formula & symmetry & system & method & result & experiment \\
\hline
rhombohedral cesium oxide (Cs$_2$O) & R$\bar{3}$m, #166 & (11$\bar{2}$0) facet, 12.8 Å film & PBE+D3(BJ) & electron affinity 1.49 eV & Cs2O (R-3m): electron affinity = 0.6 eV (n-type) \\
orthorhombic Al$_3$P$_2$As(010) surface & Imm2, #44 & 5.9 Å film & WC & electron affinity 5.17 eV & - \\
orthorhombic PtPdGe$_2$(010) surface & Pmn2$_1$, #31 & 17.2 Å film & GGA-PBE & work function Φ 4.45 eV & - \\
rhombohedral GaAlPSb(11$\bar{2}$0) surface & R3m, #160 & 6.2 Å film & HSE06@PBE & electron affinity 4.65 eV & - \\